ωB97M-V//ωB97X-D3(BJ) run on gas-phase dissociative ionization e⁻ + ZnH(SiMe3) → Zn(SiMe3) + H⁺ + 2 e⁻ (remark: not checked against measurements) finished: 0 K thermochemical threshold energy = 16.68 eV
ωB97M-V//ωB97X-D3(BJ) run on gas-phase dissociative ionization e⁻ + BMe2(CH2tBu) → BMe(CH2tBu)⁺ + CH3 + 2 e⁻ (remark: not checked against measurements) finished: 0 K thermochemical threshold energy = 10.00 eV
PBE0-D3(BJ)//ωB97X-D3(BJ) run on the gas-phase dissociative electron attachment e⁻ + HfCp2(OMe) → HfCp2⁻ + OCH3 (remark: not checked against measurements) finished: 0 K thermochemical threshold energy = 4.52 eV
ωB97M-V//ωB97X-D3(BJ) run on the gas-phase dissociative electron attachment e⁻ + SnCl3(NEtMe) → SnCl3⁻ + NEtMe (remark: not checked against measurements) finished: 0 K thermochemical threshold energy = -1.60 eV
r2SCAN-D4//ωB97X-D3(BJ) run on gas-phase dissociative electron attachment e⁻ + SnH2(OMe)2 → SnH2(OMe)⁻ + OCH3 (remark: not checked against measurements) finished: 0 K thermochemical threshold energy = 0.96 eV
PBE0-D3(BJ)//ωB97X-D3(BJ) run on polar dissociation of an isolated SiH2FCl molecule to SiH2F⁺ and Cl⁻ by electron impact (remark: not checked against measurements) finished: 0 K thermochemical threshold energy = 9.46 eV
PBE0-D3(BJ)//ωB97X-D3(BJ) run on dissociative ionization of gaseous Si(NCO) to Si + NCO⁺ + 2 e⁻ by electron impact (remark: not checked against measurements) finished: 0 K thermochemical threshold energy = 16.42 eV
PBE0-D3(BJ)//ωB97X-D3(BJ) run on gas-phase ion-pair formation e⁻ + ZnPh → Zn⁺ + Ph⁻ + e⁻ (remark: not checked against measurements) finished: 0 K thermochemical threshold energy = 9.44 eV
ωB97M-V//ωB97X-D3(BJ) run on SnF2Br⁺ formation from gas-phase SnF3Br (e⁻ + SnF3Br → SnF2Br⁺ + F + 2e⁻) (remark: not checked against measurements) finished: 0 K thermochemical threshold energy = 13.84 eV
ωB97M-V//ωB97X-D3(BJ) run on gas-phase dissociative ionization e⁻ + ZnCpCl → ZnCp + Cl⁺ + 2 e⁻ (remark: not checked against measurements) finished: 0 K thermochemical threshold energy = 17.38 eV
PBE0-D3(BJ)//ωB97X-D3(BJ) run on the gas-phase dissociative ionization e⁻ + Sc(NH2)3 → Sc(NH2)2 + NH2⁺ + 2 e⁻ (remark: not checked against measurements) finished: 0 K thermochemical threshold energy = 15.32 eV
PBE0-D3(BJ)//ωB97X-D3(BJ) run on gas-phase dissociative electron attachment e⁻ + Bi(vinyl)3 → Bi(vinyl)2 + C2H3⁻ (remark: not checked against measurements) finished: 0 K thermochemical threshold energy = 1.80 eV
r2SCAN-D4//ωB97X-D3(BJ) run on the gas-phase dissociative ionization e⁻ + TaH2F2 → TaHF2 + H⁺ + 2 e⁻ (remark: not checked against measurements; a ground state's spin is unsure) finished: 0 K thermochemical threshold energy = 16.60 eV
r2SCAN-D4//ωB97X-D3(BJ) run on the gas-phase dissociative ionization e⁻ + SiF2(SH) → SiF(SH) + F⁺ + 2 e⁻ (remark: not checked against measurements) finished: 0 K thermochemical threshold energy = 22.39 eV
B2GP-PLYP-D3(BJ)//ωB97X-D3(BJ) run on the gas-phase dissociative ionization e⁻ + CH2F2 → CH2F⁺ + F + 2 e⁻ (remark: this method's mean absolute error is over its lab check's limit) finished: 0 K thermochemical threshold energy = 14.02 eV
B2GP-PLYP-D3(BJ)//ωB97X-D3(BJ) run on dissociative (e,2e) reaction of gas-phase RuOF2 leading to neutral RuOF and the F⁺ ion (remark: not checked against measurements; a ground state's spin is unsure; spin-contaminated) finished: 0 K thermochemical threshold energy = 21.65 eV
CCSD(T)//ωB97X-D3(BJ) run on NHCl⁻ + H dissociation channel of electron attachment to an isolated NH2Cl molecule (remark: not checked against measurements) finished: 0 K thermochemical threshold energy = 2.62 eV
B2GP-PLYP-D3(BJ)//ωB97X-D3(BJ) run on dissociative (e,2e) reaction of gas-phase SiHF3 leading to neutral SiHF2 and the F⁺ ion (remark: not checked against measurements) finished: 0 K thermochemical threshold energy = 24.31 eV
ωB97M-V//ωB97X-D3(BJ) run on SiHCl⁻ + Cl dissociation channel of electron attachment to an isolated SiHCl2 molecule (remark: not checked against measurements) finished: 0 K thermochemical threshold energy = 2.20 eV
r2SCAN-D4//ωB97X-D3(BJ) run on Ti(NH3)⁺ formation from gas-phase TiCl(NH3) (e⁻ + TiCl(NH3) → Ti(NH3)⁺ + Cl + 2e⁻) (remark: not checked against measurements; a ground state's spin is unsure) finished: 0 K thermochemical threshold energy = 10.25 eV
PBE0-D3(BJ)//ωB97X-D3(BJ) run on gas-phase dissociative electron attachment e⁻ + IrCp(CO)(SMe2) → IrCp(SMe2)⁻ + CO (remark: not checked against measurements) finished: 0 K thermochemical threshold energy = 2.51 eV
B2GP-PLYP-D3(BJ)//ωB97X-D3(BJ) run on the gas-phase dissociative electron attachment e⁻ + InCl3(NMe3) → InCl2(NMe3)⁻ + Cl (remark: not checked against measurements) finished: 0 K thermochemical threshold energy = 1.43 eV
CCSD(T)//ωB97X-D3(BJ) run on the gas-phase dissociative ionization e⁻ + SiF2(OH)2 → SiF(OH)2⁺ + F + 2 e⁻ (remark: not checked against measurements) finished: 0 K thermochemical threshold energy = 14.52 eV
CCSD(T)//ωB97X-D3(BJ) run on dissociative (e,2e) reaction of gas-phase GeH3(NCO) leading to neutral GeH2(NCO) and the H⁺ ion (remark: not checked against measurements) finished: 0 K thermochemical threshold energy = 17.18 eV
ωB97M-V//ωB97X-D3(BJ) run on gas-phase ion-pair formation e⁻ + SiCl3(dmp) → SiCl2(dmp)⁺ + Cl⁻ + e⁻, dmp: 3-dimethylaminopropyl (remark: not checked against measurements) finished: 0 K thermochemical threshold energy = 5.47 eV
CCSD(T)//ωB97X-D3(BJ) run on ionizing electron–Co(SiH3)(CO) collision in the gas phase that yields the Co(CO) cation, a neutral SiH3 fragment and 2 free electrons (remark: not checked against measurements) finished: 0 K thermochemical threshold energy = 9.60 eV
PBE0-D3(BJ)//ωB97X-D3(BJ) run on Ir⁻ formation from gaseous Ir(SiH3) by electron attachment with loss of neutral SiH3 (remark: not checked against measurements) finished: 0 K thermochemical threshold energy = 1.61 eV
r2SCAN-D4//ωB97X-D3(BJ) run on production of PF3⁻ plus Rh(PF3)2 by dissociative attachment of a free electron to vapor-phase Rh(PF3)3 (remark: not checked against measurements) finished: 0 K thermochemical threshold energy = 1.69 eV
r2SCAN-D4//ωB97X-D3(BJ) run on PH(NH2)⁺ formation from gas-phase PH2(NH2) (e⁻ + PH2(NH2) → PH(NH2)⁺ + H + 2e⁻) (remark: not checked against measurements) finished: 0 K thermochemical threshold energy = 10.59 eV
CCSD(T)//ωB97X-D3(BJ) run on the gas-phase dissociative ionization e⁻ + Zr(vinyl)Cl3 → ZrCl3⁺ + C2H3 + 2 e⁻ (remark: not checked against measurements) finished: 0 K thermochemical threshold energy = 11.28 eV
PBE0-D3(BJ)//ωB97X-D3(BJ) run on gas-phase dissociative ionization e⁻ + TaCl4(OSiMe3) → TaCl4 + OSiMe3⁺ (rearranged) + 2 e⁻ (remark: not checked against measurements) finished: 0 K thermochemical threshold energy = 10.86 eV
ωB97M-V//ωB97X-D3(BJ) run on ion-pair process e⁻ + TiF3(NH3) → [TiF3]⁻ + [NH3]⁺ + e⁻ (gas phase) (remark: not checked against measurements) finished: 0 K thermochemical threshold energy = 10.07 eV